{"formula": "monoclinic ZrSn2PtSe8", "sg": "C2", "case": "nanosheet, 1 layer", "xc": "BEEF-vdW", "electron effective mass m* [m0]": 0.53}
{"formula": "Cs2BiCl5", "sg": "I4mm", "case": "neutral Cs vacancy, 32-atom cell, from the pure elements", "xc": "DFT (PBEsol)", "ΔEf [eV]": 4.9}